Computed values

r2SCAN+rVV10 run on clean (110) surface of molybdenum, surface Mo atom (bonded to 10 Mo, and to S of the adsorbate; level with the adsorbate-free surface's top heavy atom; one of 2 alike) beside reacted BuSH (split into C4H9S (on Mo) and H (on Mo)), adsorption density 0.89 nm⁻² (remark: other products may be lower) finished: shortest bond length Mo-Mo = 2.68 Å, longest bond length Mo-Mo = 3.22 Å, bond length Mo-S (to the adsorbate) = 2.41 Å